monoclinic Y$_4$AsSb$_2$Se [P2/m, no. 10]
functional: MS-PBEl
density of states N(E) averaged over approximately E$_F$ ± 0.2 eV: 0.234 states/eV per atom

cubic MgTaCo$_2$ [Fm$\bar{3}$m, no. 225]
functional: r²SCAN
bulk modulus B: 173 GPa

orthorhombic Fe$_5$Al$_3$ [Cmmm, no. 65], +1.5% axial strain along [001] at fixed cross-section
functional: GGA-PBEsol
density of states N(E) averaged over approximately E$_F$ ± 0.2 eV: 0.999 states/eV per atom
spin polarization P close to the Fermi level: -30.14 %
highest spin moment of any atom: 2.038 μ_B
E$_{strain}$: 2.955 meV atom⁻¹
uniaxial stress (+ tensile, − compressive): 5.585 GPa

monoclinic NbVSe$_4$ [Pm, no. 6], at the lattice parameters of NbMoSe$_4$
functional: HSE06+D3(BJ)
highest spin moment of any atom: 1.507 μ_B

orthorhombic WTi$_2$Al$_3$ [Amm2, no. 38], uniaxially strained by -1.2% along [001]
functional: PET-OMat-S (machine-learned potential)
average volume per atom: 16 Å^3/atom

monoclinic Pt$_2$NiAgCo$_8$ [P2/m, no. 10]
functional: GGA-PBEsol
ρ: 12.01 g/cc
average nearest-neighbor distance: 2.456 angstrom
lattice parameter a: 5.148 angstrom
unit cell dimension b: 3.566 angstrom
unit cell dimension c: 8.144 angstrom
conventional-cell β: 108.0 °

SnSeTe, two-dimensional structure
functional: SCAN
workfunction: 5.5 eV

triclinic CdGaAlSe$_3$Te [P1, no. 1]
functional: GGA-PBEsol
transverse acoustic velocity v$_T$ in polycrystalline form: 1.936 km/s
elastic-constant Debye temperature T$_D$: 213.9 K

monoclinic MnCoPt$_2$Ni$_2$ [P2/m, no. 10]
functional: GGA-PBEsol
remark: doubtful
spin polarization P close to the Fermi level: -2.32 %

rhombohedral NaCdI$_3$ [R$\bar{3}$, no. 148]
functional: HLE17
remark: doubtful
orientationally averaged effective hole mass (harmonic average): 1.385 m0

trigonal Hf$_4$SnSe$_6$Te$_4$ [P3m1, no. 156]
functional: DFT-LDA
density of states N(E) averaged over approximately E$_F$ ± 0.4 eV: 0.236 states/eV per atom

Hf4Co2Cu [R-3m], -1.2% uniaxial strain along [0001]
functional: GGA-PBEsol
computed bandgap: 0.0 eV

tetragonal Al$_5$SiTe$_4$ [I4/m, no. 87], at the lattice parameters of Sc$_5$SiTe$_4$
functional: HSE
computed bandgap: 0.0 eV

tetragonal Ti$_5$Se$_4$ [I4/m, no. 87], 2.5 GPa
functional: r²SCAN
density of states N(E) averaged over approximately E$_F$ ± 0.2 eV: 0.686 states/eV per atom

monoclinic C$_{14}$H$_8$Se$_2$ [P2$_1$/c, no. 14]
functional: evGW@r2SCAN
computed minimum vertical band gap: 4.760 eV

Hf5Rh [C2/m]
functional: GGA-PBEsol
computed bandgap: 0.0 eV

Ta3PdAu2 [P4/mmm]
functional: MACE-MPA-0 (machine-learned potential)
remark: without LO-TO splitting
highest optical phonon frequency at Γ: 154 cm⁻¹

orthorhombic Be$_2$Hg$_3$S$_4$Se [Imm2, no. 44]
functional: HSE
computed bandgap: 1.4 eV

tetragonal TaAlW$_2$Mo$_2$ [I4/mmm, no. 139]
functional: EAM (force field)
remark: without LO-TO splitting
highest optical phonon frequency at Γ: 295 cm⁻¹

trigonal BeMn$_2$Se$_2$Te [P3m1, no. 156]
functional: r²SCAN
remark: not the ground state
min. optical phonon freq. at Γ (imag. as negative): 40.10 cm⁻¹

hexagonal VNi$_7$ [P$\bar{6}$m2, no. 187]
functional: HSE
Poisson's ratio from the Hill-averaged bulk and shear moduli: 0.344
polycrystalline longitudinal sound velocity: 6.046 km/s
transverse acoustic velocity v$_T$ in polycrystalline form: 2.945 km/s
elastic-constant Debye temperature T$_D$: 448.4 K

In9Mn3Y [C2/m]
functional: r²SCAN
remark: doubtful
formation energy: -0.1 eV per atom

La2Cu4P3 [I-4m2]
functional: HISS+SOC
average volume per atom: 18 Å^3/atom

Co3Ni4 [R3]
functional: GGA-PBEsol
lattice parameter a: 6.475 angstrom
unit cell dimension c: 5.988 angstrom
ρ: 9.430 g/cc
average nearest-neighbor distance: 2.435 angstrom
distance from nickel to the closest atom in its first coordination shell: 2.436 angstrom
longest Ni bond length in the first coordination shell: 2.463 angstrom